{"formula": "clean W(110)", "case": "surface W atom (bonded to 10 W, and to 2 C of the adsorbate; 0.1 Å above the adsorbate-free surface's top heavy atom; one of 2 alike) beside intact adsorbed benzotriazole, θ = 0.88 nm⁻²", "xc": "PBEsol ΔSCF on r2SCAN+rVV10 geometries", "remark": "its lab check passed, but had no case like this", "W 4f7/2 core-level binding energy relative to EF (calibrated against one experimental peak) [eV]": 31.30, "W 4f7/2 BE shift from the substrate signal [eV]": -0.09}
{"formula": "amorphous HfO2 surface with OH at an areal density of 6.7 nm⁻²", "case": "W atom (bonded to 6 Cl, and to O of the surface) of intact adsorbed WCl6, θ = 0.84 nm⁻²", "xc": "PBEsol ΔSCF on r2SCAN+rVV10 geometries", "remark": "its lab check passed, but had no case like this; one small patch, and a learned potential made the glass; its calibration, in a metal, may not carry over; at best metastable, as a reacted form is lower; a bond of the surface opens; less sure, as electrons probably drifted into a level that the hole pulls down; less sure for a transition metal in a compound", "W 4f7/2 binding energy (referenced to the vacuum level of the adsorbate-free surface, calibrated to one measured line) [eV]": 39.53}